adsorbate-free Ir(111), surface Ir atom (bonded to 9 Ir, and to Al of the adsorbate; level with the adsorbate-free surface's top heavy atom) beside intact adsorbed AlMe2Cl, areal coverage of 0.98 per square nanometer / r2SCAN on r2SCAN+rVV10 geometries (remark: partly dissociated, with a bond stretched by over 18%) / Q_Bader of Ir (ground state): -0.54 e / Bader charge on core-ionised Ir, counting the hole's positive charge: -0.64 e
interstitial Ir atom in amorphous hydrogenated silicon carbonitride, a-SiCN:H, containing 39 at.% H, total cell charge -1, mean over cells of the lowest-energy site / r2SCAN (remark: the glass is a bond-switching model) / net atomic charge of Ir from Bader analysis: -0.85 e / total spin moment of the cell: 0 Bohr magnetons
β-silicon nitride (space group P6_3/m, no. 176), Ir on the Si site, charge +1, atom: Ir with 4 N at 1.84 to 1.98 Å, part of the defect / r2SCAN / QTAIM atomic charge of Ir in the ground state: 1.33 e
added Ir atom in a-Ta50Si20N30, initial guess: largest voids, structure relaxed, mean across sites / r2SCAN (remark: a learned potential made the glass) / QTAIM charge of Ir at the equilibrium position: -1.67 e / volume enclosed by the zero-flux surfaces around Ir at its equilibrium site: 21.7 Å3 / magnetic moment of Ir at its equilibrium site: 0.0 Bohr magnetons / nearest-neighbor distance of Ir in the relaxed structure: 2.27 Å